Calculated properties

## a-Ga-Zn-O (cation ratio Ga:Zn = 5:1), O atom (neighbours Ga at 1.92 Å (which has 5 O), Ga at 1.96 Å (5 O), Zn at 1.96 Å (4 O), Zn at 2.18 Å (4 O); 2.53 Å from the defect) at interstitial H (charge -1; as H on metal; nearest metals Zn at 1.7 Å, Ga at 1.7 Å, Zn at 2.8 Å, Ga at 3.1 Å and Ga at 3.1 Å)
DFT-r2SCAN results
remark: such values missed their lab check; a learned potential made the glass; usually not the lowest form at this charge
C_Q (e²qQ/h) of ¹⁷O: 2.58 MHz
asymmetry η_Q of the quadrupole coupling tensor: 0.34

## a-In–Ga–Zn–O with cation ratio In:Ga:Zn = 4:1:1, O atom (bonded to 3 In and 1 Ga at 1.89 to 2.54 Å), melt-quench model no. 6, without defects
r2SCAN with semicore states results
remark: such values missed their lab check; a learned potential made the glass
C_Q (e²qQ/h) of ¹⁷O: -3.16 MHz

## a-In-Ga-O (cation ratio In:Ga = 1:1), O atom (bonded to 1 In and 2 Ga at 1.83 to 2.11 Å), melt-quench model no. 5, without defects
r2SCAN with semicore states results
remark: such values missed their lab check; a learned potential made the glass
C_Q (e²qQ/h) of ¹⁷O: 5.02 MHz

## a-In–Ga–Zn–O with cation ratio In:Ga:Zn = 2:3:1, O atom (bonded to 2 Ga and 1 Zn at 1.83 to 1.97 Å), melt-quench model no. 8, without defects
LAK on r2SCAN geometries results
remark: such values missed their lab check; a learned potential made the glass
C_Q (e²qQ/h) of ¹⁷O: 5.06 MHz

## amorphous Ga-Zn oxide (Ga:Zn = 2:1), O atom (bonded to 2 Ga and 1 Zn; 2.79 Å from the defect) at interstitial H (charge -1; as a hydroxyl; nearest metals Ga at 2.5 Å, Zn at 2.5 Å, Zn at 2.5 Å, Ga at 3.0 Å and Ga at 3.0 Å)
HSE06 on r2SCAN geometries results
remark: such values missed their lab check; a learned potential made the glass; metals trap two of the electrons; includes a lasting rearrangement of the glass
C_Q (e²qQ/h) of ¹⁷O: 5.70 MHz

## a-In–Ga–Zn–O with cation ratio In:Ga:Zn = 1:4:1, O atom (bonded to 3 Ga and 1 Zn at 1.85 to 2.17 Å), melt-quench model no. 7, without defects
LAK on r2SCAN geometries results
remark: such values missed their lab check; a learned potential made the glass
C_Q (e²qQ/h) of ¹⁷O: -2.21 MHz

## amorphous In-Zn oxide (In:Zn = 2:1), O atom (bonded to 2 In and 2 Zn; 2.85 Å from the defect) at an O vacancy (charge +2; the missing O was bonded to 3 In and 1 Zn; nearest metals In at 2.3 Å, In at 2.3 Å, In at 2.6 Å, Zn at 2.7 Å and In at 3.3 Å)
DFT-r2SCAN results
remark: such values missed their lab check; a learned potential made the glass; includes a lasting rearrangement of the glass
C_Q (e²qQ/h) of ¹⁷O: -1.97 MHz
asymmetry η_Q of the quadrupole coupling tensor: 0.86

## amorphous In2O3, O atom (bonded to 4 In at 2.09 to 2.39 Å), defect-free, quenched sample 6
r2SCAN with semicore states results
remark: such values missed their lab check; a learned potential made the glass
C_Q (e²qQ/h) of ¹⁷O: 2.58 MHz

## a-In–Ga–Zn–O with cation ratio In:Ga:Zn = 2:1:2, O atom (bonded to 3 In and 1 Ga; 3.24 Å from the defect) at an O vacancy holding two H (charge +2; as one H on metal and a hydroxyl; the missing O was bonded to 3 In and 1 Zn; nearest metals Zn at 1.9 Å, In at 2.1 Å, In at 2.2 Å, Ga at 3.7 Å and In at 3.8 Å)
HSE06 on r2SCAN geometries results
remark: such values missed their lab check; a learned potential made the glass
C_Q (e²qQ/h) of ¹⁷O: -4.52 MHz

## amorphous In-Zn oxide (In:Zn = 1:2), O atom (bonded to 1 In and 3 Zn; 3.65 Å from the defect) at interstitial H (charge -1; as a hydroxyl; nearest metals Zn at 2.5 Å, Zn at 2.5 Å, In at 2.7 Å, In at 2.9 Å and Zn at 3.0 Å)
DFT-r2SCAN results
remark: such values missed their lab check; a learned potential made the glass; it may ionize in a larger cell; metals trap two of the electrons, and in HSE06 such forms are almost never as stable as charge +1; includes a lasting rearrangement of the glass; the sign means little, as η is near 1
C_Q (e²qQ/h) of ¹⁷O: 1.61 MHz
asymmetry η_Q of the quadrupole coupling tensor: 0.91

## a-In-Ga-O (cation ratio In:Ga = 1:5), O atom (bonded to 1 In and 2 Ga; 3.95 Å from the defect) at an O vacancy (charge +2; the missing O was bonded to 1 In and 2 Ga; nearest metals Ga at 2.4 Å, Ga at 2.6 Å, In at 2.6 Å, In at 3.0 Å and Ga at 3.1 Å)
LAK on r2SCAN geometries results
remark: such values missed their lab check; a learned potential made the glass; includes a lasting rearrangement of the glass
C_Q (e²qQ/h) of ¹⁷O: 1.65 MHz

## a-Ga-Zn-O (cation ratio Ga:Zn = 1:1), O atom (bonded to 1 Ga and 2 Zn; 2.80 Å from the defect) at an O vacancy holding two H (charge 0; as two H on metals; the missing O was bonded to 1 Ga and 2 Zn; nearest metals Ga at 1.8 Å, Zn at 2.0 Å, Zn at 2.1 Å, Zn at 2.8 Å and Zn at 3.7 Å)
LAK on r2SCAN geometries results
remark: such values missed their lab check; a learned potential made the glass
C_Q (e²qQ/h) of ¹⁷O: 4.76 MHz

## a-In-Zn-O (cation ratio In:Zn = 1:5), O atom (bonded to 4 Zn at 1.95 to 2.11 Å), melt-quench model no. 5, without defects
LAK on r2SCAN geometries results
remark: such values missed their lab check; a learned potential made the glass
C_Q (e²qQ/h) of ¹⁷O: 3.30 MHz

## a-In–Ga–Zn–O with cation ratio In:Ga:Zn = 1:1:2, O atom (bonded to 1 In and 3 Zn; to 1 In and 2 Zn without the defect; 3.88 Å from the defect) at an O vacancy (charge +2; the missing O was bonded to 1 In and 2 Zn; nearest metals Zn at 2.0 Å, Zn at 2.4 Å, In at 2.7 Å, Ga at 3.1 Å and Ga at 3.5 Å)
LAK on r2SCAN geometries results
remark: such values missed their lab check; a learned potential made the glass
C_Q (e²qQ/h) of ¹⁷O: -3.63 MHz

## amorphous phase of InGaZnO4 (3 K/ps quench), O atom (bonded to 3 In; 3.54 Å from the defect) at an O vacancy holding one H (charge -1; as H on metal; the missing O was bonded to 1 In, 1 Ga and 2 Zn; nearest metals Zn at 1.3 Å, Ga at 1.9 Å, Zn at 1.9 Å, In at 2.6 Å and Ga at 3.2 Å)
DFT-r2SCAN results
remark: such values missed their lab check; a learned potential made the glass; it may ionize in a larger cell; metals trap two of the electrons, and in HSE06 such forms are almost never as stable as charge +1
C_Q (e²qQ/h) of ¹⁷O: 3.95 MHz
asymmetry η_Q of the quadrupole coupling tensor: 0.52

## a-In–Ga–Zn–O with cation ratio In:Ga:Zn = 1:3:6, O atom (bonded to 1 In, 1 Ga and 1 Zn; 3.34 Å from the defect) at an O vacancy with one H 4.0 Å away (charge -1; as H on metal; the missing O was bonded to 2 Ga and 2 Zn; the metals nearest to the vacant site are Ga at 1.3 Å, Zn at 1.8 Å, Zn at 2.0 Å, Zn at 3.1 Å and Ga at 3.6 Å)
LAK on r2SCAN geometries results
remark: such values missed their lab check; a learned potential made the glass; metals trap two of the electrons, and in HSE06 such forms are almost never as stable as charge +1; includes a lasting rearrangement of the glass
C_Q (e²qQ/h) of ¹⁷O: 4.44 MHz

## amorphous In-Ga-Zn oxide (In:Ga:Zn = 3:1:1), O atom (bonded to 3 In and 1 Ga; 3.48 Å from the defect) at an O vacancy (charge 0; the missing O was bonded to 4 In; nearest metals In at 1.8 Å, In at 2.1 Å, In at 2.4 Å, In at 2.6 Å and In at 3.8 Å)
HSE06 on r2SCAN geometries results
remark: such values missed their lab check; a learned potential made the glass; the sign means little, as η is near 1
C_Q (e²qQ/h) of ¹⁷O: -1.88 MHz

## a-In-Zn-O (cation ratio In:Zn = 1:1), O atom (bonded to 3 In and 1 Zn; 3.87 Å from the defect) at an O vacancy (charge 0; the missing O was bonded to 1 In and 3 Zn; nearest metals In at 1.9 Å, Zn at 2.0 Å, Zn at 2.3 Å, Zn at 2.4 Å and In at 2.9 Å)
HSE06 on r2SCAN geometries results
remark: such values missed their lab check; a learned potential made the glass; it may ionize in a larger cell
C_Q (e²qQ/h) of ¹⁷O: -3.33 MHz

## amorphous In-Ga-Zn oxide (In:Ga:Zn = 3:1:2), O atom (bonded to 2 In and 1 Zn; 2.75 Å from the defect) at interstitial H (charge -1; as H on metal; nearest metals Zn at 1.7 Å, In at 1.8 Å, In at 2.8 Å, In at 2.8 Å and Ga at 3.4 Å)
HSE06 on r2SCAN geometries results
remark: such values missed their lab check; a learned potential made the glass; usually not the lowest form at this charge
C_Q (e²qQ/h) of ¹⁷O: 4.60 MHz

## a-Ga-Zn-O (cation ratio Ga:Zn = 1:5), O atom (bonded to 1 Ga and 3 Zn; 3.61 Å from the defect) at an O vacancy (charge 0; the missing O was bonded to 1 Ga and 3 Zn; nearest metals Ga at 1.4 Å, Zn at 1.7 Å, Zn at 2.0 Å, Zn at 2.3 Å and Zn at 3.4 Å)
LAK on r2SCAN geometries results
remark: such values missed their lab check; a learned potential made the glass
C_Q (e²qQ/h) of ¹⁷O: 1.52 MHz

## a-In-Zn-O (cation ratio In:Zn = 1:3), O atom (bonded to 1 In and 3 Zn; 2.91 Å from the defect) (the higher in coupling of 2 such) at an O vacancy holding two H (charge 0; as two H on metals; the missing O was bonded to 4 Zn; nearest metals Zn at 1.7 Å, Zn at 2.0 Å, Zn at 2.5 Å, Zn at 3.1 Å and Zn at 3.4 Å)
HSE06 on r2SCAN geometries results
remark: such values missed their lab check; a learned potential made the glass; includes a lasting rearrangement of the glass
C_Q (e²qQ/h) of ¹⁷O: 2.30 MHz

## Ga2O3 (amorphous), O atom (bonded to 4 Ga; 2.57 Å from the defect) at interstitial H (charge -1; as H on metal; nearest metals Ga at 1.5 Å, Ga at 2.2 Å, Ga at 2.7 Å, Ga at 2.8 Å and Ga at 2.9 Å)
LAK on r2SCAN geometries results
remark: such values missed their lab check; a learned potential made the glass; usually not the lowest form at this charge
C_Q (e²qQ/h) of ¹⁷O: 2.25 MHz

## a-In–Ga–Zn–O with cation ratio In:Ga:Zn = 2:1:3, O atom (bonded to 1 In, 1 Ga and 1 Zn; 2.93 Å from the defect) at interstitial H (charge -1; as a hydroxyl; nearest metals Zn at 2.5 Å, Zn at 2.6 Å, In at 2.8 Å, Ga at 3.0 Å and In at 3.2 Å)
HSE06 on r2SCAN geometries results
remark: such values missed their lab check; a learned potential made the glass; it may ionize in a larger cell; metals trap two of the electrons, and in HSE06 such forms are almost never as stable as charge +1; includes a lasting rearrangement of the glass
C_Q (e²qQ/h) of ¹⁷O: 4.97 MHz

## a-In–Ga–Zn–O with cation ratio In:Ga:Zn = 3:2:1, O atom (bonded to 2 In and 2 Ga at 1.94 to 2.46 Å), melt-quench model no. 3, without defects
LAK on r2SCAN geometries results
remark: such values missed their lab check; a learned potential made the glass
C_Q (e²qQ/h) of ¹⁷O: 4.71 MHz

## a-In-Zn-O (cation ratio In:Zn = 5:1), O atom (bonded to 4 In at 2.10 to 2.40 Å), melt-quench model no. 3, without defects
LAK on r2SCAN geometries results
remark: such values missed their lab check; a learned potential made the glass
C_Q (e²qQ/h) of ¹⁷O: -2.31 MHz

## a-In–Ga–Zn–O with cation ratio In:Ga:Zn = 5:1:6, O atom (neighbours Zn at 1.91 Å (which has 3 O), Ga at 2.00 Å (5 O), In at 2.20 Å (7 O), In at 2.55 Å (5 O); 2.71 Å from the defect) at an O vacancy with one H 2.5 Å away (charge -1; as H on metal; the missing O was bonded to 3 In; the metals nearest to the vacant site are In at 1.9 Å, In at 2.2 Å, In at 2.4 Å, In at 2.5 Å and Ga at 3.6 Å)
LAK on r2SCAN geometries results
remark: such values missed their lab check; a learned potential made the glass; it may ionize in a larger cell; metals trap two of the electrons, and in HSE06 such forms are almost never as stable as charge +1; includes a lasting rearrangement of the glass
C_Q (e²qQ/h) of ¹⁷O: -1.91 MHz
asymmetry η_Q of the quadrupole coupling tensor: 0.51

## a-Ga-Zn-O (cation ratio Ga:Zn = 1:2), O atom (bonded to 4 Zn; 3.11 Å from the defect) at an O vacancy holding one H (charge -1; as H on metal; the missing O was bonded to 1 Ga and 3 Zn; nearest metals Zn at 1.8 Å, Zn at 1.9 Å, Ga at 2.3 Å, Zn at 2.4 Å and Zn at 3.3 Å)
HSE06 on r2SCAN geometries results
remark: such values missed their lab check; a learned potential made the glass; metals trap two of the electrons, and in HSE06 such forms are almost never as stable as charge +1; includes a lasting rearrangement of the glass
C_Q (e²qQ/h) of ¹⁷O: 2.94 MHz

## amorphous In-Ga oxide (In:Ga = 2:1), O atom (bonded to 4 In; 3.66 Å from the defect) at an O vacancy holding one H (charge +1; as H on metal; the missing O was bonded to 3 In and 1 Ga; nearest metals In at 2.2 Å, In at 2.2 Å, In at 2.2 Å, Ga at 2.3 Å and Ga at 4.0 Å)
HSE06 on r2SCAN geometries results
remark: such values missed their lab check; a learned potential made the glass
C_Q (e²qQ/h) of ¹⁷O: -2.15 MHz

## a-In-Ga-O (cation ratio In:Ga = 1:2), O atom (bonded to 3 Ga; 2.84 Å from the defect) at an O vacancy (charge +2; the missing O was bonded to 3 Ga; nearest metals Ga at 1.9 Å, Ga at 2.1 Å, Ga at 2.4 Å, Ga at 3.1 Å and In at 3.3 Å)
LAK on r2SCAN geometries results
remark: such values missed their lab check; a learned potential made the glass
C_Q (e²qQ/h) of ¹⁷O: 6.02 MHz